First-principles data

the reaction MoHCp(CO)3* → MoH(CO)3* + (Cp)* on Mo(110) precovered with 9.1 NH per nm², 1.75 nm² cell | rev-vdW-DF2 (remark: this method missed its lab check on clean surfaces' barriers; an adsorbed state may be short-lived; it may split as it lands; the layer has a lower arrangement that the search missed; the barrier may be far too high, as the path may not begin at the reactant's lowest pose; only an estimate, as no saddle converged) | activation barrier relative to the adsorbed reactant: 3.19 eV
reaction H2* → 2 H* on Ru(10-15) precovered with 1.2 cymene per nm², 1.69 nm² cell, cymene: p-cymene | r2SCAN+rVV10//rev-vdW-DF2 (remark: the same calculation in rev-vdW-DF2 missed its lab check on clean surfaces' barriers; an adsorbed state may be short-lived; it may split as it lands; the top lies below the separated reactants or products) | activation barrier relative to the adsorbed reactant: -0.01 eV
elementary step CH3CH(CH3)OH(ad) → CH3CH(CH3)O(ad) + H(ad) on acac-modified Ir(111) (ligand density 3.1 nm⁻²), 1.61 nm² cell, acac: acetylacetonate | rev-vdW-DF2 (remark: this method missed its lab check on clean surfaces' barriers; the layer has a lower arrangement that the search missed; the search may have missed a lower arrangement of the layer) | activation barrier relative to the adsorbed reactant: 0.94 eV | transition-state energy relative to the gas-phase reactant: 0.41 eV
the reaction Rh(acac)(cod)* → Rh(cyclo[CCH2CH2CHCHCH2CH2CH])(acac)* + H* on Rh(211), acac: acetylacetonate, cod: 1,5-cyclooctadiene | RPBE//rev-vdW-DF2 | activation barrier relative to the adsorbed reactant: 0.28 eV | transition-state energy relative to the gas-phase reactant: 0.12 eV